Computed values

1. (211)-oriented HfPtZn2 surface (Fm-3m): r2SCAN meta-GGA workfunction 4.25 eV
2. ZnIn2GeN4 (I-42m): r2SCAN meta-GGA minimum site-exchange energy of two unlike atoms 0.20 eV
3. Rh3Zn2Sb (P-3m1), (10-12) surface: r2SCAN meta-GGA surface energy σ 1.23 J/m²
4. CdAl3Sb3Te (R3m): r²SCAN+rVV10 formation energy from the elements -0.29 eV/atom
5. LiMgPdSn (F-43m), (210) surface: r2SCAN meta-GGA workfunction 3.46 eV
6. Hf2N2S (P-3m1): the study of doping limits (r²SCAN, against HSE06's band edges) n-type dopability limit below the conduction-band minimum (CBM) -0.93 eV, p-type pinning energy relative to the VBM 0.06 eV, lower of the n-type and p-type doping limits -0.93 eV
7. Ho2VO4(PO4) (I-4m2): HSE06 hybrid DFT (remark: 4f levels left out) computed band gap 4.67 eV
8. NdCo2B2 (I4/mmm): derived from r²SCAN, and from the RPA on the lowest face (on RPBE's orbitals, with r²SCAN's relaxation) shear modulus × atomic spacing / surface energy (RPA) 10.3
9. Eu3Ti2O7 (I4/mmm): r2SCAN meta-GGA modulus of rigidity (G) 90 GPa, modulus of elasticity 228 GPa
10. Ti3PtC (R-3c), (01-12) surface: r2SCAN meta-GGA surface energy σ 2.42 J/m²
11. Hg2CdZnS4 (I-4): HSE06+D3 total magnetic moment per atom 0.00 μ_B/atom
12. (100)-oriented Y3Mg2Os surface (Cmmm): r2SCAN meta-GGA workfunction 3.28 eV
13. MgZnS2 (P-4m2): r2SCAN meta-GGA volumetric mass density 3.03 g/cm^3, energy relative to the most stable decomposition products 29 meV per atom, cohesive energy 3.56 eV/atom
14. ZrNb2C3 (Immm), (103) surface: r2SCAN meta-GGA workfunction 3.40 eV
15. Ag2MgSiTe4 (I-42m): r²SCAN+rVV10 minimum site-exchange energy of two unlike atoms 0.10 eV
16. AlGe (P-1): r2SCAN meta-GGA volumetric mass density 3.91 g/cm^3, energy relative to the most stable decomposition products 51 meV per atom, cohesive energy 3.68 eV/atom, density of states at the Fermi level 0.02 per eV per atom
17. Li2SnTeO6 (Pnn2): HSE06+D3 formation energy from the elements -1.71 eV/atom
18. Pb5Zr3Ti2O15 (Cm), Co replacing Ti (CoTi): r²SCAN, against HSE06's band edges donor ionisation energy (EC − ED) 3.27 eV, energy of the defect's acceptor level (E_VBM = 0) 1.01 eV, depth ΔE of the deepest defect level from the closer of Ec and Ev 1.91 eV, peak emission energy Eem of the defect 2.07 eV, classical capture barrier 1.37 eV
19. (100)-oriented Mg3Rh4B2 surface (P2/m): RPA, on RPBE's structures CO adsorption energy (RPA) -1.60 eV
20. CuBe2GaSe4 (I-42m), (102) surface: r²SCAN+rVV10 E_vac − E_VBM 5.25 eV
21. M'-YTaO4, neutral O vacancy (VO): HSE06 hybrid DFT total magnetic moment change ΔM upon vacancy formation 0.00 Bohr magnetons
22. CuSb (P6_3/mmc): DFT (PBEsol) mean atomic volume 18.8 Å^3/atom
23. Ti4C3N (R-3m): r²SCAN+rVV10 bulk elastic modulus 275 GPa
24. Mg3In (P6_3/mmc): r²SCAN+rVV10 mean atomic volume 22.0 Å^3/atom